First-principles data

compound	space group	case	functional	result
intermetallic NiPd₃InSn	P3m1	-	HSEsol	N(E) within ~0.2 eV of E_F 0.335 states/eV per atom
titanium gallium carbide (Ti₃GaC)	Pm3̄m	-	DFT-PBEsol	N(E) within ~0.2 eV of E_F 0.606 states/eV per atom; Voigt–Reuss–Hill shear modulus 105.5 GPa; VRH-averaged elastic modulus E 260.9 GPa; second-order elastic constant C11 356.5 GPa; second-order elastic constant C12 69.98 GPa; second-order elastic constant C44 85.74 GPa
FeCoNi4Zn2C2	I4/mmm	-	DFT-HSE06	N(E) within ~0.2 eV of E_F 0.243 states/eV per atom; Voigt–Reuss–Hill shear modulus 103.8 GPa; VRH-averaged elastic modulus E 269.9 GPa; second-order elastic constant C11 314.9 GPa; second-order elastic constant C12 211.2 GPa; second-order elastic constant C13 118.3 GPa
Cu7Pd2	P-31m	on the lattice of Ni7Pd2	DFT-PBEsol	N(E) within ~0.2 eV of E_F 0.352 states/eV per atom